Formula & Space group & Case & Method & Remark & Result \\
\hline
Zr2PdSi2 & Immm & neutral Pd vacancy, 35-atom cell, from the pure elements & DFT-PBEsol & - & E$_{f}$ 2.8 eV \\
Au$_{3}$Hf$_{2}$ & - & (110)-cut slab, thickness of about 7 Å, with substitution of the outermost Au by Cu & DFT-r2SCAN & doubtful & work function Φ 4.1 eV \\
AlAuNiZr & #187 & neutral Au-on-Al antisite defect (Au$_{Al}$), cell size N$_{atoms}$ = 32 & r2SCAN+SOC & - & density of states N(E) averaged over approximately E$_{F}$ ± 0.4 eV 0.453 states/eV per atom \\
RbCrCl3 & C2/c & (110) surface, 12.0 Å film & HSEsol & not the ground state & E$_{vac}$ − E$_{VBM}$ 5.3 eV \\
CuLaPdSn$_{2}$ (1 0 0) & #129 & 6.7 Å thick film & MACE-MPA-0 (machine-learned potential) & - & γ$_{surf}$ 0.9 J m-2 \\
AuCu$_{2}$Mg$_{3}$Y$_{3}$ & #157 & neutral Cu monovacancy (V$_{Cu}$), 27-atom simulation cell, with respect to the elemental phases & DFT-HSE06 & doubtful: it includes the strain energy of another functional's geometry & E$_{f}$ 1.0 eV \\
Pd$_{2}$Sn$_{3}$Y$_{3}$ (10$\bar{1}$0) & #189 & 13.1 Å thick film & DFT-r2SCAN & - & work function Φ 3.6 eV \\
KLi2AcBi2 & P-3m1 & Zn substituting for Li, 1 in 8 & DFT-HSE06 & - & calculated largest gap near E$_{F}$ 0.436 eV; calculated ε(lowest unoccupied) − ε(highest occupied) 0.000 eV \\